Within HSE06 ΔSCF, an O atom (bonded to 1 Ga at 1.81 Å and 3 Zn at 2.02 to 2.07 Å; 6.9 Å into the amorphous InGaZn4O7 from the interface) in a stack of a-HfO₂-coated a-InGaZn₄O₇ (remark: atoms' shifts narrowly missed their lab check; one small model of the interface) is found to have an O 1s core-level shift with respect to the mean binding energy in the a-InGaZn₄O₇ interior of 0.52 eV.

A gallium–oxygen defect pair (Ga(Al)–O(N)) in AlN (charge +1, atom: O with 3 Al at 1.92 to 1.94 Å and 1 Ga at 2.09 Å, part of the defect) was studied in r2SCAN ΔSCF (remark: such values missed their lab check), where its O 1s XPS chemical shift vs. O on the N site (q = +1) equals -0.27 eV, its initial-state contribution to the O 1s core-level shift relative to substitutional O on the N site in charge state +1 equals -0.13 eV and its O 1s XPS shift due to final-state effects (referenced to oxygen substituting for nitrogen in the +1 charge state) equals -0.14 eV.

An O atom (in C4H12HfO4; bonded to C and Hf; one of 2 alike) of reacted Hf(OMe)4 (turned into C4H12Cl2HfO4 (with Cl2 from the slab, on Si)) on Si(100)-(2×1), with one Cl on each dimer atom (coverage 0.85 per nm²) was studied in PBEsol ΔSCF on r2SCAN+rVV10 geometries (remark: not checked against measurements; other products may be lower), where its binding-energy shift ΔEb of the O 1s photoemission peak, with O attached to C and Hf in gaseous hafnium(IV) methoxide as the reference equals -0.33 eV.

An O atom (bonded to 2 Si at 1.61 to 1.62 Å with an angle of 146°; 2.5 Å into the amorphous SiO2 from the Si/SiO2 interface at the channel's upper face) in a stack of ZrO2/SiO2 on Si(001) was studied in r2SCAN ΔSCF on HSE06 geometries (remark: atoms' shifts narrowly missed their lab check; one small model of the interface), where its O 1s XPS chemical shift referenced to the mean line in the interior of the amorphous SiO₂ above the channel equals -0.01 eV.

Within HSE06 ΔSCF on r2SCAN geometries, an O atom (neighbours Ga at 1.83 Å (which has 4 O), Zn at 1.87 Å (4 O), Zn at 2.05 Å (5 O), Zn at 2.24 Å (5 O); 3.67 Å from the defect) at an O vacancy holding one H (charge -1; as H on metal; the missing O was bonded to 2 In and 1 Zn; nearest metals In at 2.0 Å, In at 2.1 Å, Zn at 2.4 Å, Ga at 2.8 Å and Ga at 2.9 Å) in InGaZnO₄ (amorphous) (remark: not checked against measurements; a learned potential made the glass; metals trap two of the electrons, and in HSE06 such forms are almost never as stable as charge +1; without the cell's charged background, about 0.2 eV higher per unit of positive charge) is found to have a ΔEB(O 1s) with respect to the pristine-film O average of -0.23 eV.

An O atom (bonded to 2 Si at 1.60 to 1.67 Å with an angle of 137°; 1.6 Å from the defect's centre; 0.2 Å into the Si from the Si/SiO2 interface at the channel's upper face) at a Si dangling bond (backed by two Si and one O) (charge +1; 1.0 Å into the Si from the Si/SiO2 interface at the channel's upper face) in a stack of Al-doped HfO2/SiO2 on Si(001) was studied in HSE06 ΔSCF (remark: atoms' shifts narrowly missed their lab check; one small model of the interface), where its O 1s binding energy shift with respect to the same atom without the defect equals 0.85 eV.

A hydrogen–oxygen defect pair (Hᵢ–Oᵢ) in cubic Y₂O₃ [Ia3̄] (charge +1, atom: O with 1 O at 1.48 Å and 3 Y at 2.21 to 2.35 Å, bonded to the defect's own O) was studied in PBEsol ΔSCF on r2SCAN geometries (remark: such values missed their lab check), where its O 1s core-level shift relative to the perfect crystal equals 2.90 eV.

Within PBEsol ΔSCF on HSE06 geometries, an O atom (bonded to 3 Al at 1.76 to 1.86 Å; 2.5 Å from the defect's centre; 2.9 Å into the amorphous Al2O3 from the interface at the N face (000-1) of Al0.25Ga0.75N) at an O vacancy (charge +2; 1.1 Å into the amorphous Al2O3 from the interface at the N face (000-1) of Al0.25Ga0.75N) in a stack of Al₂O₃/Al₀.₂₅Ga₀.₇₅N(0001) interface (remark: atoms' shifts narrowly missed their lab check; one small model of the interface; the glass has partly ordered; includes a wider rearrangement of the stack) is found to have an O 1s binding energy shift with respect to the same atom without the defect of 0.85 eV, an O 1s ΔBE, initial-state part (with defect minus without, same atom) of 1.02 eV and a contribution of final-state screening to the oxygen 1s XPS shift compared with the same atom without the defect of -0.17 eV.

Within LAK ΔSCF on r2SCAN geometries, an O atom (bonded to 1 Al at 1.86 Å and 2 Hf at 2.07 to 2.09 Å; bonded to the added Al; 1.9 Å into the amorphous HfO2 from the electrode's outer plane) at Al on Ti's site (in the electrode's outer plane against the amorphous HfO2) in a stack of TiN(001)/a-HfO₂/a-SiO₂/TiN(001) with 1.7 nm⁻² of excess O (remark: atoms' shifts narrowly missed their lab check; one small model of the interface; the shift's zero is unsure by a few tenths of an eV) is found to have an O 1s core-level shift (CLS) referenced to the average binding energy 3 to 5.5 Å from the metal in amorphous HfO₂ with the defect absent of -0.60 eV.

An O atom (bonded to 4 Hf at 2.13 to 2.37 Å; 2.0 Å from the defect's centre; 4.5 Å into the monoclinic HfO2(010) from the electrode's outer plane) at an O vacancy (4.4 Å into the monoclinic HfO2(010) from the electrode's outer plane) in a stack of MIM structure with a monoclinic HfO₂(010) dielectric, TiN(001) electrodes and 7.5 × 10¹⁴ cm⁻² of excess O was studied in PBEsol ΔSCF on r2SCAN geometries (remark: atoms' shifts narrowly missed their lab check; one small model of the interface; the shift's zero is unsure by a few tenths of an eV), where its O 1s core-level shift relative to the mean binding energy 3 to 5.5 Å from the metal in defect-free monoclinic HfO₂(010) equals 0.76 eV, its initial-state O 1s binding-energy shift with respect to the mean peak position 3–5.5 Å from the metal in monoclinic HfO₂(010) without the defect equals 0.87 eV and its final-state contribution to the O 1s core-level shift relative to the average line 3 to 5.5 Å from the metal in defect-free monoclinic HfO₂(010) equals -0.11 eV.

An O atom (bonded to 2 O, and to Ir of the surface) of intact adsorbed O3 on bare Ir(111) surface (coverage 0.98 per nm²) was studied in PBEsol ΔSCF on r2SCAN+rVV10 geometries (remark: not checked against measurements; at best metastable, as a reacted form is lower), where its core-level O 1s binding-energy shift (relative to O bonded to 2 O in gaseous O3, after adding the adsorbate-free surface's work function) equals -8.64 eV.

An O atom (bonded to 2 Si at 1.63 to 1.69 Å with an angle of 117°; 3.3 Å from the defect's centre; 0.5 Å into the Si from the interface) at a Si dangling bond (backed by three Si, a model of the Pb1 centre) (charge 0; spin moment 1 μB; 1.0 Å into the Si from the interface) in a stack of SiO₂/Si(001) interface at a compressive biaxial strain of 1.5% was studied in HSE06 ΔSCF (remark: atoms' shifts narrowly missed their lab check; one small model of the interface; the mean of any spin-split line; includes this model's interface dipole), where its O 1s binding energy shift relative to the average inside the defect-free amorphous SiO₂ equals -1.63 eV.

Within r2SCAN ΔSCF on HSE06+D3(BJ) geometries, an O atom (bonded to 2 Hf at 1.92 to 1.97 Å with an angle of 136°; 6.6 Å into the amorphous HfO2 from the interface) in a stack of amorphous HfO2 on monolayer WS2 (remark: atoms' shifts narrowly missed their lab check; one small model of the interface) is found to have an O 1s core-level shift with respect to the mean binding energy in the a-HfO₂ interior of -0.49 eV.

Within LAK ΔSCF on r2SCAN geometries, an O atom (of a hydroxyl; neighbours In at 2.14 Å (which has 6 O), In at 2.31 Å (6 O), In at 2.46 Å (6 O); H at 0.977 Å; 0.98 Å from the defect) at interstitial H (charge +1; as a hydroxyl; nearest metals In at 2.6 Å, In at 2.7 Å, In at 2.8 Å, Ga at 2.8 Å and In at 2.9 Å) in a-In–Ga–Zn–O with cation ratio In:Ga:Zn = 3:1:2 (remark: a learned potential made the glass; without the cell's charged background, about 0.2 eV higher per unit of positive charge) is found to have a ΔEB(O 1s) with respect to the pristine-film O average of 1.54 eV.

Within HSE06 ΔSCF on r2SCAN+rVV10 geometries, an O atom (in Cl3HHfLaO2; bonded to Hf and La) of the adsorbed product of the step La-O-H* + HfCl4 → La-O-HfCl3* + HCl (earlier: LaCp3 binds at O-H and loses Cp as CpH, then H2O replaces the grafted group's Cp with OH, releasing CpH (twice)) on α-cristobalite SiO2(101) with 4.9 single silanols per nm² (coverage 0.61 per nm²) (remark: not checked against measurements; the product may have lower forms) is found to have an O 1s CLS relative to O coordinated to 2 H in an isolated H₂O molecule of -4.53 eV.

An O atom (in a molecule with no bond to the surface; bonded to C; accepting an H bond from N) of intact adsorbed HCOOH on amorphous Si₃N₄ with areal densities of 4.3 × 10¹⁴ NH₂/cm² and 4.3 × 10¹⁴ NH/cm² (coverage 0.86 per nm²) was studied in HSE06 ΔSCF on r2SCAN+rVV10 geometries (remark: not checked against measurements; one small patch, and a learned potential made the glass; the surface is metastable, as it has a lower form; less sure, as electrons probably drifted into a level that the hole pulls down), where its O 1s XPS chemical shift referenced to the O atom bonded to C in the free HCOOH molecule equals -2.75 eV.